When Ag substituting for Ca in Ca2Ir3O8 (space group R-3m) (1 in 4) is calculated with DFT (r2SCAN), the near-Fermi-level density of states (DOS, window half-width ≈ 0.4 eV) is 0.603 states/eV per atom.